Computed values

Formula & Symmetry & System & Functional & Remark & Result \\
\hline
monoclinic TaAl & P2_1/m & - & SCAN+rVV10 & - & density of electronic states g(E) within roughly 0.2 eV on either side of the Fermi level 0.453 states/eV per atom; mean carrier speed at the Fermi energy 4.532 10⁵ m/s \\
CaZnGe & P4/nmm & - & MS2 & - & density of electronic states g(E) within roughly 0.2 eV on either side of the Fermi level 0.163 states/eV per atom \\
WNi4 & I4/m & +2% uniaxial strain along [100] & BLYP & - & density of electronic states g(E) within roughly 0.2 eV on either side of the Fermi level 0.984 states/eV per atom; strain-induced change in total energy 2.099 meV atom⁻¹; applied uniaxial stress (σ > 0 for tension) 3.019 GPa \\
TiPdCuIn & F-43m & - & LAK & - & density of electronic states g(E) within roughly 0.2 eV on either side of the Fermi level 0.498 states/eV per atom; mean carrier speed at the Fermi energy 3.497 10⁵ m/s \\
Ba2Cd2Au4LiZn & C222 & - & PBEsol & doubtful & density of electronic states g(E) within roughly 0.2 eV on either side of the Fermi level 0.421 states/eV per atom \\
trigonal Nb2Ru & P-3m1 & constrained to the Hf2Ru lattice & PBEsol+SOC & - & density of electronic states g(E) within roughly 0.2 eV on either side of the Fermi level 0.549 states/eV per atom \\
NbVN2 & Imm2 & +2.4% uniaxial strain along [001], other dimensions held & HSE06 & - & density of electronic states g(E) within roughly 0.2 eV on either side of the Fermi level 0.040 states/eV per atom \\
CrC & Cmcm & - & PBEsol+SOC & - & density of electronic states g(E) within roughly 0.2 eV on either side of the Fermi level 0.577 states/eV per atom \\
AuMg4 & I4/mmm & - & PBEsol & - & density of electronic states g(E) within roughly 0.2 eV on either side of the Fermi level 0.347 states/eV per atom \\
orthorhombic CoGe2 & Pnnm & constrained to the IrGe2 lattice & HSE06 & - & density of electronic states g(E) within roughly 0.2 eV on either side of the Fermi level 0.195 states/eV per atom; maximum site-projected spin moment 1.175 μ_B \\
hexagonal HfTiCSb & P-6m2 & - & HSE03+SOC & - & density of electronic states g(E) within roughly 0.2 eV on either side of the Fermi level 0.482 states/eV per atom \\
YMgPd6 & P4/mmm & on the lattice of CaMgPd6 & SCAN & - & density of electronic states g(E) within roughly 0.2 eV on either side of the Fermi level 0.870 states/eV per atom \\
InCu4Sn & F-43m & on the lattice of AgCu4Sn & vdW-DF-cx & - & density of electronic states g(E) within roughly 0.2 eV on either side of the Fermi level 0.229 states/eV per atom \\
ZnPdAu6 & I4/mmm & - & LDA & doubtful & density of electronic states g(E) within roughly 0.2 eV on either side of the Fermi level 0.328 states/eV per atom \\
orthorhombic LaYPdGa & Amm2 & - & HSE06 & - & density of electronic states g(E) within roughly 0.2 eV on either side of the Fermi level 0.604 states/eV per atom; mean carrier speed at the Fermi energy 3.477 10⁵ m/s \\
orthorhombic V4NiPd & Cmmm & (001)-plane biaxial strain: +1.5% & r²SCAN & - & density of electronic states g(E) within roughly 0.2 eV on either side of the Fermi level 1.022 states/eV per atom; strain-induced change in total energy 2.778 meV atom⁻¹; mean in-plane normal stress in the tension-positive convention 2.316 GPa \\
hexagonal AuGe & P6_3/mmc & - & r²SCAN & - & density of electronic states g(E) within roughly 0.2 eV on either side of the Fermi level 0.317 states/eV per atom; mean carrier speed at the Fermi energy 11.12 10⁵ m/s; Drude plasma energy ħω_p averaged over directions 7.571 eV; intraband plasma frequency ω_p (E ∥ ab) 7.693 eV; Drude plasma frequency for light polarized along c 7.320 eV; directionally averaged resistivity–mean free path product 10.00 10⁻¹⁶ Ω m² \\
rhombohedral CoNi2Ag & R-3m & - & PBEsol & - & density of electronic states g(E) within roughly 0.2 eV on either side of the Fermi level 1.208 states/eV per atom; mean carrier speed at the Fermi energy 2.909 10⁵ m/s; spin polarization near E_F -72.69 %; isotropic shear modulus μ (Hill approximation) 72.39 GPa; Hill-averaged Young's modulus 192.3 GPa; C11 321.0 GPa \\
orthorhombic HfTa2Ge2Si4 & C222 & - & PBEsol & - & density of electronic states g(E) within roughly 0.2 eV on either side of the Fermi level 0.216 states/eV per atom; isotropic shear modulus μ (Hill approximation) 132.0 GPa; Hill-averaged Young's modulus 314.9 GPa; ν_H 0.193; longitudinal sound velocity v_l (polycrystalline) 5.987 km s⁻¹; polycrystalline transverse sound velocity 3.693 km s⁻¹ \\
hexagonal Zr2InN & P6_3/mmc & uniaxial strain ε = +1.5% along [0001] & r²SCAN & - & density of electronic states g(E) within roughly 0.2 eV on either side of the Fermi level 0.398 states/eV per atom; strain-induced change in total energy 2.183 meV atom⁻¹; applied uniaxial stress (σ > 0 for tension) 2.622 GPa \\
orthorhombic RuRh & Pmmn & - & PBEsol & - & density of electronic states g(E) within roughly 0.2 eV on either side of the Fermi level 1.023 states/eV per atom; mean carrier speed at the Fermi energy 4.959 10⁵ m/s; Drude plasma energy ħω_p averaged over directions 8.548 eV; directionally averaged resistivity–mean free path product 4.263 10⁻¹⁶ Ω m² \\
orthorhombic BaAgSnSb & Cmcm & - & HSE06 & - & density of electronic states g(E) within roughly 0.2 eV on either side of the Fermi level 0.281 states/eV per atom \\
monoclinic GeSeTe & C2/m & - & r2SCAN+rVV10 & - & density of electronic states g(E) within roughly 0.2 eV on either side of the Fermi level 0.332 states/eV per atom \\
cubic CaZnAgGa & F-43m & constrained to the CaMgAgGa lattice & PBEsol & - & density of electronic states g(E) within roughly 0.2 eV on either side of the Fermi level 0.444 states/eV per atom; mean carrier speed at the Fermi energy 7.632 10⁵ m/s; Drude plasma energy ħω_p averaged over directions 5.839 eV; directionally averaged resistivity–mean free path product 12.06 10⁻¹⁶ Ω m² \\
cubic TiAgZnAl & F-43m & - & HSE06 & - & density of electronic states g(E) within roughly 0.2 eV on either side of the Fermi level 0.418 states/eV per atom; mean carrier speed at the Fermi energy 4.262 10⁵ m/s; isotropic shear modulus μ (Hill approximation) 28.26 GPa; Hill-averaged Young's modulus 78.36 GPa; C11 128.4 GPa; C12 108.0 GPa \\
hexagonal ScNiMg & P-62m & - & HSE12s & - & density of electronic states g(E) within roughly 0.2 eV on either side of the Fermi level 0.652 states/eV per atom \\
tetragonal Au3AgNi2 & P4/mmm & - & PBEsol & - & density of electronic states g(E) within roughly 0.2 eV on either side of the Fermi level 1.142 states/eV per atom; spin polarization near E_F -11.70 %; isotropic shear modulus μ (Hill approximation) 34.28 GPa; Hill-averaged Young's modulus 96.52 GPa; C11 198.5 GPa; C12 158.3 GPa \\
tetragonal Mo3In & P4/mmm & constrained to the Ta3In lattice & vdW-DF3-opt1 & - & density of electronic states g(E) within roughly 0.2 eV on either side of the Fermi level 0.726 states/eV per atom; mean carrier speed at the Fermi energy 3.015 10⁵ m/s \\
In4BNP4 & R3m & on the lattice of Ga4BNP4 & r²SCAN & - & density of electronic states g(E) within roughly 0.2 eV on either side of the Fermi level 0.031 states/eV per atom \\
trigonal HfZrNbTe6 & P3m1 & - & LDA & - & density of electronic states g(E) within roughly 0.2 eV on either side of the Fermi level 0.496 states/eV per atom \\
MgAu2AgAl2 & P-3m1 & - & LDA & - & density of electronic states g(E) within roughly 0.2 eV on either side of the Fermi level 0.228 states/eV per atom \\
orthorhombic Pt5Ga & Cmmm & - & r2SCAN+rVV10 & - & density of electronic states g(E) within roughly 0.2 eV on either side of the Fermi level 0.812 states/eV per atom \\